Calculated properties

When Ca2Ir3GaGe4 (space group P-4m2, tetragonal) is calculated with r2SCAN, the average QTAIM atomic volume of Ca is 13.3 Å3, the average QTAIM atomic volume of Ir is 24.5 Å3, the average QTAIM atomic volume of Ga is 15.8 Å3 and the average QTAIM atomic volume of Ge is 16.8 Å3.